Computed values

r²SCAN gives GaN (wurtzite) ((0001) layer biaxially strained by 0%) (remark: not checked against measurements) a κ⊥ (static, perpendicular to c, fixed strain) of 9.61 and a κ33 (static, fixed strain) of 10.63.
harmonic transition-state theory on RPBE//rev-vdW-DF2 predicts that the reaction Ir(Me-amd)* + H* → Ir* + HMe-amd* on Si-terminated IrSi(011) (axes b < a < c) (HMe-amd: N,N'-dimethylacetamidine, Me-amd: N,N'-dimethylacetamidinate) (remark: the saddle is only one stage's, and another may be higher; a lower minimum lies just before the saddle; DFT didn't follow the whole path) has a log10 k_fwd (s⁻¹ per site, unit coverages) at 200 °C of 2.1, a log10 k_fwd (s⁻¹ per site, unit coverages) at 300 °C of 3.9 and a log10 k_fwd (s⁻¹ per site, unit coverages) at 400 °C of 5.2.
r²SCAN gives interstitial hydrogen next to a substitutional carbon impurity at the silicon site (H(i)–C(Si)) in β-Si3N4 (charge +1, C1 symmetry, local vibrational mode: the 3rd highest of 5, shared by the defect's C and H) a fraction of the mode's kinetic energy localized on the defect's H atom of 0.39, a fraction of the mode's kinetic energy localized on the defect's C atom of 0.25, a mode kinetic energy fraction on N at 1.00 Å from the defect's H of 0.14, a mode kinetic energy fraction on N at 1.40 Å from the defect's C of 0.05, a mode kinetic energy fraction on N at 1.41 Å from the defect's C of 0.03 and a mode kinetic energy fraction on N at 1.37 Å from the defect's C of 0.02.
r²SCAN gives interstitial hydrogen next to a substitutional nitrogen impurity at the oxygen site (H(i)–N(O)) in wurtzite ZnO in P6_3mc, #186 (charge 0, Cs symmetry, local vibrational mode: the highest of 3, mainly a stretch of N-H) a change in harmonic wavenumber upon deuteration at the defect's H site of -888.0 cm-1, a ν(H)/ν(D) (harmonic, H → D at the defect) of 1.368 and a Δω_harm (¹⁴N → ¹⁵N at the defect N) of -7.3 cm-1.